According to MS0, BaSr (space group P-3m1) has a density of states N(E) averaged over approximately EF ± 0.2 eV of 1.517 states/eV per atom and a Fermi velocity averaged over the Fermi surface of 2.200 10⁵ m/s. At the SevenNet-l3i5 (machine-learned potential) level, a neutral vacant zirconium site (site 1 of 2) in CuGaZr (space group No. 187) (36-atom supercell, referenced to the pure elements) shows a formation enthalpy of 2.15 eV. At the r2SCAN meta-GGA level, the Co₄MnNi₈(100) surface (space group No. 12) (thickness t = 7.8 Å) shows an E_vac − EF of 4.36 eV. At the DFT-LDA level, the Al₅Cu(110) surface (space group No. 47) (thickness t = 9.0 Å) shows an E_vac − EF of 4.04 eV. At the HSE06 hybrid DFT level, a lead atom occupying an indium lattice site (site 2 of 2) in Al₃B₂In₃N₈ (space group No. 35) (1-in-6 replacement) (remark: doubtful: the run may have ended in a false, metastable or unconverged electronic or spin state) shows a calculated maximum gap around the Fermi energy of 0.914 eV, a calculated energy gap between occupied and unoccupied states of 0.000 eV, a total spin moment ms of the cell of 0.000 μB and a highest spin magnetic moment among all atomic sites of 0.000 μB. According to HSE06 hybrid DFT, CdMg₂Se₃ (space group No. 9) has a calculated minimum direct energy gap of 2.824 eV. According to DFT (PBEsol), a silicon atom occupying a gallium lattice site (12-fold site) in Ga₁₂PtY₄ (space group No. 229) (1-in-24 replacement) (remark: doubtful) has a substitutional energy of 0.35 eV. According to r2SCAN meta-GGA, CNP₂Ti₄ (space group No. 164) has a calculated Eg of 0.00 eV. According to r2SCAN meta-GGA, a germanium atom occupying an arsenic lattice site (site 4 of 4) in AlAs₄Ga₇P₄ (space group No. 156) (25% Ge doping) has an a-axis lattice constant of 3.901 Å, a lattice constant c of 26.14 Å, a mean distance between the dopant and its 4 nearest neighbours of 2.491 Å and a lattice volume change on a per-atom basis of 0.129 %. At the r2SCAN meta-GGA level, the FeSiTa(100) surface (space group No. 62) (thickness t = 6.1 Å) shows a net spin moment of 0.78 Bohr magnetons per atom. At the DFT (PBEsol) level, Mn2FeNi (space group I-4m2) (remark: doubtful) shows a density of states N(E) averaged over approximately EF ± 0.2 eV of 0.871 states/eV per atom, a Fermi velocity averaged over the Fermi surface of 2.850 10⁵ m/s, a spin polarization near the Fermi level of 5.36 %, a VRH shear modulus G of 128.1 GPa, a modulus of elasticity (Hill average) of 311.4 GPa and an elastic stiffness constant C11 of 296.5 GPa. According to DFT-LDA, the (100) surface of Y2Pt2Sn (space group P4/mbm) (3.8 Å film) (remark: doubtful) has a density of states N(E) averaged over approximately EF ± 0.2 eV of 0.575 states/eV per atom. According to r2SCAN meta-GGA, a thin film exposing the (100) face of GeMgMn (with a thickness of about 8 Å) has a density of states N(E) averaged over approximately EF ± 0.2 eV of 0.618 states/eV per atom, a spin polarization near the Fermi level of -25.98 % and a highest spin magnetic moment among all atomic sites of 3.506 μB. According to HSE06 hybrid DFT, the Pb₂S₃SeSn₂(110) surface (space group No. 99) (thickness t = 11.7 Å) has an electron affinity χ of 2.88 eV. According to DFT-LDA, BiLaO₄ (space group No. 15) has a calculated Eg of 1.12 eV. According to r2SCAN+rVV10, Pb substituting for Sb (next to 2 Se and 4 Te) in Ge2Sb2SeTe4 (space group Cm) (1 in 8) (remark: doubtful) has a substitutional energy of -0.57 eV. At the HSE06 hybrid DFT level, the FeMnTa₂(110) surface (space group No. 123) (thickness t = 6.4 Å) (remark: doubtful: it includes the strain energy of another functional's geometry) shows a surface energy of 2.33 J/m^2. According to DFT-LDA, Sn substituting for Sb (4-fold site) in La2IrNi4Sb3 (space group P-4m2) (8.33% Sn) has a density of states N(E) averaged over approximately EF ± 0.4 eV of 0.893 states/eV per atom. According to r2SCAN meta-GGA, AgHg₂InSe₄ (space group No. 40) has a heat of formation of -0.38 eV atom⁻¹. At the HSE06 hybrid DFT level, the (11-20) surface of CoNi5 (space group P-6m2) (7.3 Å film) (remark: doubtful: the run may have ended in a false, metastable or unconverged electronic or spin state) shows a net spin moment of 1.04 Bohr magnetons per atom. At the DFT (PBEsol) level, a neutral vacant oxygen site (site 2 of 3) in Cs₄Fe₂O₅ (space group No. 15) (calculated in a cell of 44 atoms) (remark: not the ground state; doubtful: the moment doesn't fit the electron count, so bands are partly filled on this k-mesh) shows a calculated energy gap between occupied and unoccupied states of 0.000 eV. At the HSE06 hybrid DFT level, Ge₂Mn₉Si (space group No. 164) (remark: doubtful: the cell isn't fully relaxed) shows a net spin moment of 3.21 Bohr magnetons per atom. At the DFT (PBEsol) level, an iron atom occupying an arsenic lattice site (8-fold site) in As₂Nb (space group No. 12) (1-in-24 replacement) shows a calculated energy gap between occupied and unoccupied states of 0.000 eV. According to optPBE-vdW, a bromine atom occupying a boron lattice site (3-fold site) in B₄Ta₃ (space group No. 71) (1-in-20 replacement) (remark: doubtful: it includes the strain energy of another functional's geometry) has a substitutional energy of 10.33 eV.